DFT results

Calculations on Ba3ZrSn2O9 (space group P4/mmm) with vdW-DF-cx yield an enthalpy of formation of -2.91 eV per atom.

Calculations on ordered Hf0.75Ti0.25C (space group Cmmm) with AM05 yield an enthalpy of formation of -0.93 eV per atom.

With PBE+U, we obtain for CaFeF5 (space group P21/c) an enthalpy of formation of -3.36 eV per atom.

Calculations on Cs3LaBr6 (space group Fm-3m) with SevenNet-l3i5 (machine-learned potential) yield an enthalpy of formation of -1.96 eV per atom.

With MACE-MPA-0 (machine-learned potential), we obtain for Ba4Zr3SnO12 (space group Im-3m) an enthalpy of formation of -3.12 eV per atom.

Experiment gives CaSi2 (R-3m) a formation enthalpy of -151.04 kJ/mol, or -0.52181 eV/atom. Calculations on CaSi2 (space group Fm-3m) with PBEsol yield an enthalpy of formation of 0.45 eV per atom.

Calculations on SrMgF4 (space group P4/mmm) with PBE yield an enthalpy of formation of -3.59 eV per atom.

Calculations on ordered Cs0.5K0.5Br (space group P-3m1) with PET-OMat-S (machine-learned potential) yield an enthalpy of formation of -1.86 eV per atom.

When Na2ZnO2 (phase not stated) is measured, the formation enthalpy is -1.63 eV/atom (298 K). With PBE, we obtain for Na2ZnO2 (space group Ibam) an enthalpy of formation of -1.36 eV per atom.

With PBEsol, we obtain for CdBeSeTe (space group P3m1) (remark: doubtful: it includes the strain energy of another functional's geometry) an enthalpy of formation of -0.45 eV per atom.

Calculations on paraelectric hexagonal YGaO3 with r2SCAN yield an enthalpy of formation of -3.02 eV per atom.

With PBEsol, we obtain for EuZrC4 (space group C2/m) an enthalpy of formation of -0.10 eV per atom.

Experimentally, TiAl (L10 (γ), P4/mmm) has a formation enthalpy of -75.3 kJ/mol, or -0.39 eV/atom (298 K). With r2SCAN, we obtain for B2 TiAl (space group Pm-3m) an enthalpy of formation of -0.31 eV per atom.

Calculations on Li2CdSnSi2 (space group R3m) with MACE-MPA-0 (machine-learned potential) yield an enthalpy of formation of -0.07 eV per atom.

Calculations on HfZr2GeS8 (space group Pmm2) with r2SCAN (remark: doubtful: it includes the strain energy of another functional's geometry) yield an enthalpy of formation of -1.30 eV per atom.

Calculations on Cs2Na2PBr (space group P4mm) with PBE yield an enthalpy of formation of -0.77 eV per atom.

Calculations on ScGaAl2O6 (space group Cm) with r2SCAN+rVV10 (remark: doubtful: it includes the strain energy of another functional's geometry) yield an enthalpy of formation of -3.19 eV per atom.

Calculations on ordered Sc0.5In0.5N (space group I41/amd) with PBEsol yield an enthalpy of formation of -0.93 eV per atom.

Calculations on Al2NP (space group P3m1) with PET-OMat-S (machine-learned potential) yield an enthalpy of formation of -0.71 eV per atom.

Calculations on ZrAg (space group Pm-3m) with PET-MAD-S 1.6 (machine-learned potential) yield an enthalpy of formation of 0.04 eV per atom.

With r2SCAN, we obtain for ZrNbSi2 (space group Immm) an enthalpy of formation of -0.45 eV per atom.

Calculations on Hf4S4SeTe3 (space group R3m) with PBEsol yield an enthalpy of formation of -1.23 eV per atom.

With PET-MAD-S 1.6 (machine-learned potential), we obtain for CaBe2N2 (space group P-3m1) an enthalpy of formation of -1.20 eV per atom.

With rev-vdW-DF2, we obtain for TeMoO6 (space group Amm2) an enthalpy of formation of -1.34 eV per atom.